Computed values

Crystal	Case	Theory	Remark	Result
amorphous 2:1:3 indium-gallium-zinc oxide	Ga atom (bonded to 5 O at 1.81 to 2.24 Å), defect-free, quenched sample 5	r2SCAN	such values missed their lab check; a learned potential made the glass	quadrupole coupling C_Q of ⁷¹Ga -28.6 MHz; field-gradient asymmetry η 0.80
a-InGaO (In:Ga = 2:1)	Ga atom (bonded to 4 O; 3.45 Å from the defect) at interstitial H (charge -1; as H on metal; nearest metals In at 1.8 Å, In at 1.8 Å, Ga at 3.0 Å, Ga at 3.1 Å and In at 3.3 Å)	r2SCAN	such values missed their lab check; a learned potential made the glass; usually not the lowest form at this charge	quadrupole coupling C_Q of ⁷¹Ga -14.5 MHz; field-gradient asymmetry η 0.64
a-GaZnO (Ga:Zn = 1:1)	Ga atom (bonded to 4 O at 1.80 to 1.89 Å), defect-free, quenched sample 5	HSE06 on r2SCAN geometries	such values missed their lab check; a learned potential made the glass	quadrupole coupling C_Q of ⁷¹Ga -19.4 MHz
amorphous Ga-Zn oxide (Ga:Zn = 2:1)	Ga atom (neighbours O at 1.82, 1.84, 1.90 and 1.94 Å; nearest metal Zn at 2.84 Å; 3.3 Å from the defect) at interstitial H (charge +1; as a hydroxyl; nearest metals Ga at 2.3 Å, Ga at 2.6 Å, Ga at 2.7 Å, Ga at 3.1 Å and Ga at 3.3 Å)	HSE06 on r2SCAN geometries	such values missed their lab check; a learned potential made the glass; includes a lasting rearrangement of the glass	quadrupole coupling C_Q of ⁷¹Ga 25.6 MHz; field-gradient asymmetry η 0.83
amorphous 2:3:1 indium-gallium-zinc oxide	Ga atom (bonded to 4 O; to 5 O without the defect; 2.57 Å from the defect) at interstitial H (charge +1; as a hydroxyl; nearest metals Ga at 2.6 Å, Zn at 2.6 Å, In at 2.7 Å, In at 2.7 Å and In at 2.7 Å)	LAK on r2SCAN geometries	such values missed their lab check; a learned potential made the glass; the structure isn't a minimum in HSE06; includes a lasting rearrangement of the glass	quadrupole coupling C_Q of ⁷¹Ga 32.1 MHz
amorphous In-Ga-Zn oxide (In:Ga:Zn = 4:1:1)	Ga atom (bonded to 4 O; 3.96 Å from the defect) at an O vacancy holding one H (charge -1; as H on metal; the missing O was bonded to 4 In; nearest metals In at 1.8 Å, In at 2.1 Å, In at 2.5 Å, In at 2.5 Å and Ga at 3.4 Å)	LAK on r2SCAN geometries	such values missed their lab check; a learned potential made the glass; it may ionize in a larger cell; metals trap two of the electrons, and in HSE06 such forms are almost never as stable as charge +1	quadrupole coupling C_Q of ⁷¹Ga 8.1 MHz
amorphous 1:4:1 indium-gallium-zinc oxide	Ga atom (bonded to 5 O at 1.82 to 2.14 Å), defect-free, quenched sample 5	r2SCAN	such values missed their lab check; a learned potential made the glass	quadrupole coupling C_Q of ⁷¹Ga -13.7 MHz; field-gradient asymmetry η 0.86
amorphous Ga2O3	Ga atom (bonded to 4 O; 3.56 Å from the defect) at interstitial H (charge +1; as a hydroxyl; nearest metals Ga at 2.4 Å, Ga at 2.5 Å, Ga at 2.8 Å, Ga at 3.0 Å and Ga at 3.1 Å)	HSE06 on r2SCAN geometries	such values missed their lab check; a learned potential made the glass; includes a lasting rearrangement of the glass	quadrupole coupling C_Q of ⁷¹Ga 22.7 MHz